CsF6MgMnRb in Pmmm, orthorhombic / RS-DDH / calculated band gap 7.71 eV